r²SCAN-D4//ωB97X-D3(BJ) run on bimolecular gas-phase insertion step SiHCl + NiCl₂ → Ni(SiHCl₂)Cl (remark: the same calculation in ωB97M-V missed its lab check on transition metals' reaction enthalpies; an atom bridges the metal and another atom in the product) finished: reaction enthalpy at 298 K = -223.0 kJ/mol
PBE0-D3(BJ)//ωB97X-D3(BJ) run on bimolecular gas-phase insertion step SiCl₂ + Ta(CH₃)₃Cl₂ → Ta(SiCl₂CH₃)(CH₃)₂Cl₂ (remark: the same calculation in ωB97M-V missed its lab check on transition metals' reaction enthalpies) finished: reaction enthalpy at 298 K = -180.7 kJ/mol